{"formula": "corundum (Al₂O₃)", "case": "Ir_Al defect, charge +1, spin 1/2, about C3 symmetry, nucleus: Ir with 6 O at 1.97 to 1.99 Å, part of the defect and with the most spin", "xc": "r²SCAN on HSE06 geometries", "remark": "transition-metal guests' couplings missed their lab check; the orbital term is left out, and may be large; the isotropic part lacks core polarization; in a test radical the isotropic part was over 25% off the all-electron value", "anisotropic ¹⁹³Ir hyperfine constant b (A∥ = a + 2b) [MHz]": 18.7}